Ru(dmpd)2 adsorbed on Ru(0001) precovered with 5.0 O per nm², 1.59 nm² cell, dmpd: 2,4-dimethylpentadienyl; r2SCAN+rVV10//rev-vdW-DF2 (remark: the same calculation in rev-vdW-DF2 missed its lab check on clean surfaces); E_ad (negative = bound) -1.74 eV; adsorption energy difference from the bare surface (positive if weaker) 0.22 eV
adsorption structure of SiH2Cl2 on bare, non-hydroxylated α-Al2O3(1-102), adsorbed as the whole molecule, 0.82 per square nanometre; rev-vdW-DF2//r2SCAN+rVV10 (remark: not checked against measurements); energy of adsorption, negative when adsorption is favorable -1.99 eV
Hf(NMe2)4 adsorbed on fluorinated anatase TiO2(001), with 4.7 terminal F per nm², adsorbed as the whole molecule, 0.78 per square nanometre; ωB97M-V//r2SCAN+rVV10 (remark: not checked against measurements; the real surface's reconstruction is left out; at best metastable, as a reacted form is lower in r2SCAN+rVV10); energy of adsorption, negative when adsorption is favorable -3.24 eV
CH3 adsorbed on Al-terminated RuAl(100) precovered with 1.9 dmbd per nm², 1.61 nm² cell, dmbd: 2,3-dimethylbutadiene; RPBE//rev-vdW-DF2 (remark: the same calculation in rev-vdW-DF2 missed its lab check on clean surfaces); E_ad (negative = bound) -1.94 eV